DFT results

Q: What does r2SCAN give for IrAcH₄ [C2/c, monoclinic]?
A: The B0 is 73 GPa.

Task: estimate the r2SCAN+rVV10 result for SnMgK₂S₄ [I4̄, tetragonal].
Answer: potassium 3p occupation number per atom 6.0, potassium 3p band centre (filled states only, valence band top at zero) -12.57 eV, tin 5s occupation number per atom 1.1, tin 5s band centre (filled states only, valence band top at zero) -7.70 eV, tin 5p occupation number per atom 2.0 and sulfur 3p occupation number per atom 5.0

Task: estimate the r2SCAN result for CuYOS [Pmmn, orthorhombic].
Answer: hole effective mass along the b axis 0.47 m₀ and m*h,a 6.3 m₀

Task: estimate the r2SCAN result for PaSrNaO₄ [Imma, orthorhombic].
Answer: shortest Pa–O distance 2.08 Å, shortest Na–O distance 2.36 Å and shortest Sr–O distance 2.49 Å